Simulation summary

At the PBE level, tetragonal Mg2NiGe [I4/mmm] shows a volume per atom of 16.2 A^3/atom.
At the r²SCANh level, orthorhombic BaYCuS3 [Cmcm] shows a net spin moment of 0.00 Bohr magnetons per atom.
At the r²SCAN+U level, Li2FeO3 [C2] shows a volume per atom of 8.6 A^3/atom.
According to r²SCAN+rVV10, CuAuI2 [C2/m] has a volume per atom of 29.0 A^3/atom.
According to r²SCAN+U fit to orders, chromium orthovanadate-III (transition: Néel) has a T_N^MF (total-energy mapping) of 41 K, a Curie-Weiss temperature from energy mapping of -28 K, a spin-wave bandwidth (total-energy mapping method) of 11 meV and a magnon velocity from energy mapping of 2.6 km s⁻¹.
According to r²SCAN, orthorhombic KTcCuH9 [Amm2] has a volume per atom of 9.3 A^3/atom.
At the r²SCAN+U level, orthorhombic CsFeF3 [Cmmm] shows an E_f of -2.74 eV per atom.
According to PBE, trigonal La2Be3Si3N8 [P3] has a volume per atom of 12.1 A^3/atom.